Crystal  Case  Method  Remark  Result
BPSG dielectric containing three boron and two phosphorus atoms per 14 silicon atoms (represented by Si$_{28}$B$_6$P$_4$O$_{75}$)  reaction P=O + H2 → P(H)-OH of one molecule with one P=O bond, at one 1.46 Å bond picked for a low transition state, with the attacked P bonded to O at 1.46, O at 1.56, O at 1.57 and O at 1.58 Å, and the double bond's O to 1 P  r2SCAN+rVV10  this method missed its lab check on reaction energies; the glass is a bond-switching model  ΔG$_{rxn}$ (25 °C, each gas at 1 bar) 0.99 eV; ΔG$_{rxn}$ (400 °C, each gas at 1 bar) 1.51 eV; ΔG$_{rxn}$ (900 °C, each gas at 1 bar) 2.22 eV
amorphous hydrogenated silicon carbide (a-SiC:H) containing 42 at.% hydrogen (Si$_{40}$C$_{44}$H$_{60}$ model)  reaction Si-H + HBr → Si-Br + H2 of one molecule with one Si-H bond, attack at Si bearing 1 H and 3 C, leaving H attached to 1 Si, at one 1.5 Å bond selected for a low-energy TS  r2SCAN+rVV10  this method missed its lab check on reaction energies; the glass is a bond-switching model  reaction Gibbs energy including by-product desorption to the gas phase at 25 °C and 1 bar of each gas -0.56 eV; reaction Gibbs energy including by-product desorption to the gas phase at 400 °C and 1 bar of each gas -0.47 eV; reaction Gibbs energy including by-product desorption to the gas phase at 900 °C and 1 bar of each gas -0.37 eV